intermetallic Y2ZrIr3(10-10) surface (space group P6_3/mmc), 4.9-Å-thick slab; HSEsol (remark: doubtful: it includes the strain energy of another functional's geometry); surface energy σ: 2.05 J/m²
intermetallic Ni2MnGa(100) surface (space group I4/mmm), 5.6-Å-thick slab; MS0 (remark: doubtful: it includes the strain energy of another functional's geometry); surface energy σ: 2.04 J/m²
intermetallic YRu4Sn6(001) surface (space group I-42m), 9.8-Å-thick slab; HSE (remark: doubtful: it includes the strain energy of another functional's geometry); surface energy σ: 1.62 J/m²
nickel silicide (NiSi) (space group Pmmn), (100)-oriented surface, 8.8-Å-thick slab; r2SCAN+rVV10 (remark: doubtful: it includes the strain energy of another functional's geometry); surface energy σ: 1.90 J/m²
intermetallic PuIn(110) surface (space group P4/mmm), 6.6-Å-thick slab; HSE (remark: doubtful: it includes the strain energy of another functional's geometry); surface energy σ: 0.64 J/m²
intermetallic CoNi3(100) surface (space group Imm2), 6.1-Å-thick slab; LDA (remark: doubtful: it includes the strain energy of another functional's geometry); surface energy σ: 3.46 J/m²
intermetallic Nb2Mo(001) surface (space group I4/mmm), 9.7-Å-thick slab; LDA (remark: doubtful: it includes the strain energy of another functional's geometry); surface energy σ: 3.00 J/m²
V11Ru (space group Immm), (001) surface, 18.7 Å film; r2SCAN+SOC (remark: doubtful: it includes the strain energy of another functional's geometry); surface energy σ: 2.85 J/m²
rubidium silver oxide (RbAgO2) (space group Cmcm), (100)-oriented surface, 4.6-Å-thick slab; GGA-PBEsol; surface energy σ: 0.16 J/m²
intermetallic Co2PtNi8(100) surface (space group C2/m), 12.3-Å-thick slab; r²SCAN; surface energy σ: 2.75 J/m²
Mo2C (space group R-3m), (11-20) surface, 8.9 Å film; GGA-PBEsol; surface energy σ: 3.58 J/m²
intermetallic CaYZn4(100) surface (space group Immm), 4.4-Å-thick slab; PET-OMat-S (machine-learned potential); surface energy σ: 0.83 J/m²
intermetallic Mg2Pd2In3(110) surface (space group C2/m), 7.8-Å-thick slab; HSE (remark: doubtful: it includes the strain energy of another functional's geometry); surface energy σ: 0.80 J/m²
BeGeN2(100) surface (space group Pna2_1), 12.9-Å-thick slab; r²SCAN (remark: doubtful: the cell isn't fully relaxed); surface energy σ: 2.19 J/m²
Mo2CrCN2(11-20) surface (space group P-6m2), 8.5-Å-thick slab; r2SCAN+rVV10; surface energy σ: 3.07 J/m²
Zr3NbAl2C2 (space group P3m1), (11-20) surface, 8.1 Å film; r2SCAN+D3(BJ); surface energy σ: 2.44 J/m²
intermetallic ScTa2Ru(010) surface (space group Immm), 6.7-Å-thick slab; HSE (remark: doubtful: it includes the strain energy of another functional's geometry); surface energy σ: 2.37 J/m²
intermetallic Ag5Al4(110) surface (space group I4/mmm), 12.3-Å-thick slab; PBEsol+D3(BJ) (remark: doubtful: it includes the strain energy of another functional's geometry); surface energy σ: 1.64 J/m²
intermetallic CoGa3(100) surface (space group P4_2/mnm), 15.5-Å-thick slab; MS2 (remark: doubtful: it includes the strain energy of another functional's geometry); surface energy σ: 1.86 J/m²
Cs5F4Cl (space group C2/m), (110) surface, 8.1 Å film; HISS (remark: doubtful: it includes the strain energy of another functional's geometry); surface energy σ: 0.20 J/m²
hafnium palladium antimonide (HfPdSb) (space group Pnma), (010)-oriented surface, 8.7-Å-thick slab; MS-PBEl (remark: doubtful: it includes the strain energy of another functional's geometry); surface energy σ: 1.24 J/m²
molybdenum manganese boride (MoMn2B4) (space group Immm), (100)-oriented surface, 6.0-Å-thick slab; r²SCAN (remark: doubtful: it includes the strain energy of another functional's geometry); surface energy σ: 2.90 J/m²
Mg2SeTe (space group P4/mmm), (110) surface, 14.3 Å film; HSEsol (remark: doubtful: it includes the strain energy of another functional's geometry); surface energy σ: 0.27 J/m²
NaNiO2 (space group P21/c), (010) surface, 4.5 Å film; HSE (remark: doubtful: it includes the strain energy of another functional's geometry); surface energy σ: 1.24 J/m²